Calculated properties

With r2SCAN+rVV10, we obtain for the reaction Si-O + NH3 → Si-NH2 + H-O of one molecule with one Si-O bond in vitreous ZrSiO4 (at one 1.68 Å bond picked for a low product, with the attacked Si bonded to 4 O, and the leaving O to 1 Si and 2 Zr at angles of 101° and 129° to the bond) (remark: this method missed its lab check on reaction energies; a learned potential made the glass; other bonds change too; the search is unsure in glasses with a metal) a reaction energy (from the free gas and the empty glass, negative if favourable) of -1.07 eV.
With r2SCAN+rVV10, we obtain for the etch step *OH + *OH → *O + H2O(g) (H2O forming from OH and a neighbouring OH; once the site has reacted with 2 HCl) on β-Ga2O3(010) surface without terminating groups (1.37 nm² cell) (remark: not checked against measurements; other bonds change too; the initial surface may have a lower form; the surface is metastable, as it has a lower form) a reaction energy (to the separated products, at the best site found) of 2.35 eV.
With r2SCAN+rVV10//rev-vdW-DF2, we obtain for the reaction hfac* → CHC(CF3)O* + CF3CO* on Rh(100) (hfac: hexafluoroacetylacetonate) (remark: not checked against measurements) a reaction energy (each species adsorbed separately) of -0.62 eV.
Calculations on the reaction chain-C6* → CCCCC* + C* on Al/Co-terminated CoAl(110) (chain-C6: a chain of bare carbon atoms) with rev-vdW-DF2 (remark: not checked against measurements) yield a reaction energy (each species adsorbed separately) of -0.12 eV.
Calculations on the reaction Al(dmap)Cl* → Al(dmap)* + Cl* on Al-terminated Ni2Al3(10-11) (dmap: 1-dimethylamino-2-propoxide) with rev-vdW-DF2 (remark: this method puts whole depositions too far uphill) yield a reaction energy (each species adsorbed separately) of 0.02 eV.
Calculations on the reaction Si-O + HCl → Si-Cl + H-O of one molecule with one Si-O bond in glassy SiO_x at x = 1.5 (Si44O66 structural model) (at one 1.66 Å bond picked for a low transition state, with the attacked Si bonded to 3 O and 1 Si, and the leaving O to 2 Si at an angle of 121° to the bond) with rev-vdW-DF2 on r2SCAN+rVV10 geometries (remark: the same calculation in r2SCAN+rVV10 missed its lab check on reaction energies; the glass is a bond-switching model) yield a reaction energy (from the free gas and the empty glass, negative if favourable) of 0.38 eV.
Calculations on the reaction Ti(CH3)Cl3* + Si* → Ti(CH3)Cl2* + SiCl* on Si/Ti-terminated Ti5Si3(0001) with r2SCAN+rVV10//rev-vdW-DF2 (remark: this method puts whole depositions too far uphill; run without spin, with rev-vdW-DF2's change with spin added; the program warned about an electronic state) yield a reaction energy (each species adsorbed separately) of -0.38 eV.
Calculations on the reaction H* + H* → H2(g) (recombinative desorption) at two bonded surface atoms (Ga-H and Bi-H) on otherwise bare GaAs(110) (1.35 nm² cell) with RPBE//r2SCAN+rVV10 (remark: not checked against measurements) yield a reaction energy (to the separated products) of -0.80 eV, a reaction energy (to the adsorbed products, before desorption) of -0.71 eV and a desorption energy of the gaseous product of -0.09 eV.